DFT results

crystal	theory	remark	result
BO* dissociation to B* and O* on the Mo(321) surface	harmonic transition-state theory on rev-vdW-DF2	this method missed its lab check on barriers	200 °C forward rate constant, log10(k/s⁻¹) 3.7; 300 °C forward rate constant, log10(k/s⁻¹) 5.2; 400 °C forward rate constant, log10(k/s⁻¹) 6.4; log10 of the reverse rate coefficient in s⁻¹ per surface site at 300 °C, for unit coverages of the reacting species 5.9
elementary step CHCHC(C)O* + O* → CCHC(C)O* + OH* on Ru(101̄5)	harmonic transition-state theory on rev-vdW-DF2	this method missed its lab check on barriers	log10 of the forward rate constant in s⁻¹ at 200 °C, per site at unit coverages 0.2; log10 of the forward rate constant in s⁻¹ at 300 °C, per site at unit coverages 2.5; log10 of the forward rate constant in s⁻¹ at 400 °C, per site at unit coverages 4.1; log10 of the reverse rate coefficient in s⁻¹ per surface site at 300 °C, for unit coverages of the reacting species 2.3